Computed values

amorphous In-Zn oxide (In:Zn = 1:5), Zn atom (bonded to 4 O; 3.18 Å from the defect) at interstitial H (charge +1; as a hydroxyl; nearest metals Zn at 2.3 Å, Zn at 2.4 Å, Zn at 2.6 Å, Zn at 2.7 Å and Zn at 2.8 Å) by HSE06 on r2SCAN geometries (remark: such values missed their lab check; a learned potential made the glass; includes a lasting rearrangement of the glass; the sign means little, as η is near 1) → ⁶⁷Zn C_Q -15.6 MHz
amorphous Ga-Zn oxide (Ga:Zn = 1:5), Zn atom (bonded to 4 O; 2.14 Å from the defect) at an O vacancy (charge +2; the missing O was bonded to 1 Ga and 2 Zn; nearest metals Ga at 1.8 Å, Zn at 2.1 Å, Zn at 2.5 Å, Zn at 3.2 Å and Zn at 3.6 Å) by r²SCAN (remark: such values missed their lab check; a learned potential made the glass) → ⁶⁷Zn C_Q 38.6 MHz, EFG asymmetry parameter η 0.71
amorphous In-Zn mixed oxide with a molar In-to-Zn ratio of 1:2, Zn atom (bonded to 5 O; 2.95 Å from the defect) at interstitial H (charge -1; as H on metal; nearest metals Zn at 1.7 Å, Zn at 1.7 Å, Zn at 2.6 Å, Zn at 2.7 Å and Zn at 2.9 Å) by LAK on r2SCAN geometries (remark: such values missed their lab check; a learned potential made the glass; usually not the lowest form at this charge; includes a lasting rearrangement of the glass; the sign means little, as η is near 1) → ⁶⁷Zn C_Q -18.8 MHz
amorphous In-Zn mixed oxide with a molar In-to-Zn ratio of 2:1, Zn atom (bonded to 5 O; 3.82 Å from the defect) at interstitial H (charge -1; as a hydroxyl; nearest metals In at 2.4 Å, In at 2.5 Å, In at 2.6 Å, Zn at 2.6 Å and In at 2.9 Å) by HSE06 on r2SCAN geometries (remark: such values missed their lab check; a learned potential made the glass; the structure isn't a minimum in HSE06; it may ionize in a larger cell; metals trap two of the electrons, and in HSE06 such forms are almost never as stable as charge +1; includes a lasting rearrangement of the glass) → ⁶⁷Zn C_Q 27.5 MHz
reduced-density amorphous InGaZnO4 (ρ = 4.75 g cm⁻³), Zn atom (bonded to 4 O; 2.98 Å from the defect) at an O vacancy (charge +2; the missing O was bonded to 1 In, 1 Ga and 2 Zn; nearest metals Zn at 1.9 Å, Ga at 2.2 Å, In at 2.6 Å, Zn at 2.7 Å and Zn at 3.0 Å) by r²SCAN (remark: such values missed their lab check; a learned potential made the glass; includes a lasting rearrangement of the glass) → ⁶⁷Zn C_Q 33.5 MHz, EFG asymmetry parameter η 0.21
amorphous In-Ga-Zn oxide (In:Ga:Zn = 2:1:2), Zn atom (bonded to 4 O; 2.56 Å from the defect) at interstitial H (charge +1; as a hydroxyl; nearest metals Zn at 2.5 Å, Zn at 2.6 Å, In at 2.8 Å, In at 2.8 Å and In at 3.2 Å) by LAK on r2SCAN geometries (remark: such values missed their lab check; a learned potential made the glass; includes a lasting rearrangement of the glass) → ⁶⁷Zn C_Q 28.0 MHz
amorphous Ga-Zn oxide (Ga:Zn = 1:2), Zn atom (bonded to 4 O at 1.91 to 2.12 Å) (the higher in coupling of 2 such), defect-free, quenched sample 7 by LAK on r2SCAN geometries (remark: such values missed their lab check; a learned potential made the glass) → ⁶⁷Zn C_Q 26.0 MHz
non-crystalline In–Ga–Zn oxide with [In]:[Ga]:[Zn] = 1:3:6, Zn atom (bonded to 4 O; 3.47 Å from the defect) at interstitial H (charge -1; as a hydroxyl; nearest metals Zn at 2.5 Å, Ga at 2.5 Å, Zn at 2.5 Å, Ga at 2.7 Å and Zn at 3.0 Å) by HSE06 on r2SCAN geometries (remark: such values missed their lab check; a learned potential made the glass; metals trap two of the electrons, and in HSE06 such forms are almost never as stable as charge +1; includes a lasting rearrangement of the glass) → ⁶⁷Zn C_Q 28.3 MHz
amorphous Ga-Zn mixed oxide with a molar Ga-to-Zn ratio of 2:1, Zn atom (bonded to 4 O and 1 H; to 3 O without the defect; 2.07 Å from the defect) at an O vacancy holding one H (charge +1; as H on metal; the missing O was bonded to 2 Ga and 1 Zn; nearest metals Ga at 2.1 Å, Zn at 2.4 Å, Ga at 2.5 Å, Ga at 2.6 Å and Zn at 3.2 Å) by LAK on r2SCAN geometries (remark: such values missed their lab check; a learned potential made the glass) → ⁶⁷Zn C_Q 37.8 MHz
amorphous In-Ga-Zn oxide (In:Ga:Zn = 5:1:6), Zn atom (bonded to 4 O; 2.24 Å from the defect) at an O vacancy (charge +2; the missing O was bonded to 1 In and 3 Zn; nearest metals Zn at 2.2 Å, In at 2.3 Å, Zn at 2.3 Å, Zn at 2.9 Å and Zn at 3.7 Å) by r²SCAN (remark: such values missed their lab check; a learned potential made the glass; includes a lasting rearrangement of the glass) → ⁶⁷Zn C_Q -7.8 MHz, EFG asymmetry parameter η 0.17
amorphous Ga-Zn mixed oxide with a molar Ga-to-Zn ratio of 1:1, Zn atom (bonded to 4 O at 1.94 to 2.01 Å) (the lower in coupling of 2 such), pristine structure from quench run 8 by r2SCAN with semicore states (remark: such values missed their lab check; a learned potential made the glass) → ⁶⁷Zn C_Q -14.8 MHz
amorphous In-Zn mixed oxide with a molar In-to-Zn ratio of 1:3, Zn atom (bonded to 4 O at 1.92 to 2.01 Å), pristine structure from quench run 7 by LAK on r2SCAN geometries (remark: such values missed their lab check; a learned potential made the glass) → ⁶⁷Zn C_Q 14.7 MHz
non-crystalline In–Ga–Zn oxide with [In]:[Ga]:[Zn] = 1:2:1, Zn atom (bonded to 5 O at 1.93 to 2.30 Å), pristine structure from quench run 7 by r2SCAN with semicore states (remark: such values missed their lab check; a learned potential made the glass) → ⁶⁷Zn C_Q 20.9 MHz
non-crystalline In–Ga–Zn oxide with [In]:[Ga]:[Zn] = 2:1:3, Zn atom (bonded to 4 O; to 5 O without the defect; 2.49 Å from the defect) at an O vacancy holding one H (charge +1; as H on metal; the missing O was bonded to 2 In, 1 Ga and 1 Zn; nearest metals Ga at 1.7 Å, In at 2.2 Å, In at 2.5 Å, Zn at 2.5 Å and Ga at 3.2 Å) by r²SCAN (remark: such values missed their lab check; a learned potential made the glass) → ⁶⁷Zn C_Q 22.6 MHz, EFG asymmetry parameter η 0.79
amorphous In-Ga-Zn oxide (In:Ga:Zn = 1:1:4), Zn atom (with a share of the trapped electrons; neighbours O at 1.99, 1.99 and 2.10 Å; nearest metal In at 2.63 Å; 2.35 Å from the defect) at interstitial H (charge -1; as a hydroxyl; nearest metals Zn at 2.3 Å, Zn at 2.7 Å, Zn at 2.7 Å, Ga at 2.8 Å and In at 2.8 Å) by HSE06 on r2SCAN geometries (remark: such values missed their lab check; a learned potential made the glass; metals trap two of the electrons, and in HSE06 such forms are almost never as stable as charge +1; includes a lasting rearrangement of the glass) → ⁶⁷Zn C_Q 19.2 MHz, EFG asymmetry parameter η 0.43
amorphous In-Ga-Zn oxide (In:Ga:Zn = 4:1:1), Zn atom (bonded to 4 O; 3.17 Å from the defect) at interstitial H (charge -1; as H on metal; nearest metals Zn at 1.8 Å, In at 1.8 Å, Zn at 3.2 Å, Ga at 3.4 Å and Ga at 3.7 Å) by r²SCAN (remark: such values missed their lab check; a learned potential made the glass; usually not the lowest form at this charge; includes a lasting rearrangement of the glass) → ⁶⁷Zn C_Q -28.1 MHz, EFG asymmetry parameter η 0.36
amorphous In-Zn mixed oxide with a molar In-to-Zn ratio of 1:1, Zn atom (bonded to 4 O; 3.74 Å from the defect) at an O vacancy holding two H (charge 0; as two H on metals; the missing O was bonded to 3 In and 1 Zn; nearest metals Zn at 1.9 Å, In at 2.1 Å, In at 2.2 Å, In at 2.8 Å and In at 3.0 Å) by LAK on r2SCAN geometries (remark: such values missed their lab check; a learned potential made the glass) → ⁶⁷Zn C_Q 28.2 MHz
non-crystalline In–Ga–Zn oxide with [In]:[Ga]:[Zn] = 2:3:1, Zn atom (bonded to 4 O at 1.94 to 2.01 Å), pristine structure from quench run 8 by r2SCAN with semicore states (remark: such values missed their lab check; a learned potential made the glass) → ⁶⁷Zn C_Q 15.9 MHz